When the band of the rock of CH2 bonded to C and Zn (one mode per cell) at the reacting site after the step ZnEt2 → ZnEt* + Et* on clean (110) surface of molybdenum (1.1 nm² supercell) is calculated with rev-vdW-DF2 (remark: such values missed their lab check in r2SCAN+rVV10; the product may have lower forms), the harmonic vibrational frequency is 577 cm^-1. When the band of the Al-O stretch of OH bonded to two Al (one mode per cell) at the reacting site after the step O-H* + SiMe3Cl → O-SiMe3* + HCl on hydroxylated α-Al2O3(0001), with 15.3 bridging OH per nm² (1.4 nm² cell) is calculated with HSE06-D3(BJ) (remark: such values missed their lab check in r2SCAN+rVV10; the product may have lower forms; less sure, as it couples to atoms that were held), the harmonic vibrational frequency is 665 cm^-1.